Computed values

formula  space group  case  method  remark  lowest optical phonon at the zone centre (negative if imaginary) [cm⁻¹]
HgZnSe2  P63mc  -  MACE-MPA-0+D3(BJ) (machine-learned potential)  -  17.90
Zn<sub>2</sub>SeTe  R3m  -  optB88-vdW  -  42.56
NiAs-type CrSb  -  -  GGA-PBEsol  -  142.2
W<sub>6</sub>CdSnSe<sub>6</sub>  P-6  -  PET-OMat-S (machine-learned potential)  -  26.77
GeSi<sub>3</sub>  P3m1  +1% isotropic strain within the (10-10) plane  GFN1-xTB (tight binding)  -  79.08
HfZrCN  P4/mmm  -  PET-MAD-S 1.6 (machine-learned potential)  -  164.6
MgZn2O3  I-4m2  -1.2% biaxial strain in the (001) plane  rigid-ion Morse (force field)  -  134.2
Cu3Au-type Pt<sub>3</sub>Sn  -  -  GGA-PBE  -  83.46
calcite-type GaBO3  R-3c  -  GGA-PBEsol  -  214.9
ReMo₂WS₈  P-6m2  -  GFN1-xTB (tight binding)  doubtful: it relaxed to a cell whose proportions differ from the given one's by over 8%  12.02
TaMo<sub>3</sub>C<sub>4</sub>  Pm-3m  -  GGA-PBEsol  -  -67.17
ReGe<sub>2</sub>  I4/mmm  -  optB86b-vdW  -  143.1
In<sub>2</sub>CrO<sub>6</sub>  P-31m  +1.5% [0001] uniaxial strain  MACE-MPA-0+D3(BJ) (machine-learned potential)  -  51.40
Sn<sub>3</sub>SeTe<sub>2</sub>  P-3m1  -2.25% isotropic strain within the (0001) plane  GGA-PBE  -  -52.08
1T-TaS2  P-3m1  -  vdW-DF-C09  -  221.6
TiSe<sub>2</sub>  -  ultrathin sheet  GGA-PBE  -  114.9